{"compound": "a-HfO2 on monolayer WS2", "system": "O atom (bonded to 3 Hf at 2.04 to 2.51 Å; 1.9 Å from the defect's centre; 2.8 Å into the amorphous HfO2 from the interface) at an O vacancy (charge +2; 2.1 Å into the amorphous HfO2 from the interface) in a stack", "method": "HSE06 on HSE06+D3(BJ) geometries", "remark": "one small model of the interface; includes a wider rearrangement of the stack", "intrinsic-atomic-orbital (IAO) charge of O (ground state) [e]": -0.81}